First-principles data

At the DD-PBE0 on HSE06 geometries level, Mg on Si's site in 4H-SiC (P63mc) (4H polytype, charge -1, spin 1/2, on the quasi-cubic site of Si, about Cs symmetry, nucleus: C with 4 Si at 1.88 to 1.90 Å, 2.88 Å from the atom with the most spin, mean of 2 alike) shows an isotropic ¹³C hyperfine coupling a of 10.1 MHz, an axial ¹³C hyperfine coupling b (A∥ = a + 2b) of 7.06 MHz and a net spin on the atom (in its Voronoi cell) of 0.062 electrons.